Simulation summary

With r2SCAN, we obtain for interstitial S in TiN in Fm-3m (S takes a site of N and pushes that atom out, under 1 bar of S2, if no compound forms) (remark: not checked against measurements; the small cell strains the interstitial, raising its energy) a log10 of the solubility in S atoms per host atom (100 °C) of -96.0, a log10 of the solubility in S atoms per host atom (400 °C) of -55.2 and a log10 of the solubility in S atoms per host atom (800 °C) of -36.2.